Computed values

At the LAK on r2SCAN geometries level, a Ga atom (neighbours O at 1.82, 1.83 and 1.84 Å; H at 1.67 Å; nearest metal Ga at 3.18 Å; 1.67 Å from the defect) at an O vacancy holding one H (charge +1; as H on metal; the missing O was bonded to 2 In and 1 Ga; nearest metals Ga at 1.9 Å, In at 2.1 Å, In at 2.5 Å, Ga at 3.3 Å and In at 3.7 Å) in amorphous InGaZnO4 of low density (4.75 g/cm³) (remark: such values missed their lab check; a learned potential made the glass) shows a ⁷¹Ga NMR quadrupolar coupling parameter C_Q of 18.9 MHz and a quadrupolar asymmetry parameter ηQ of 0.35.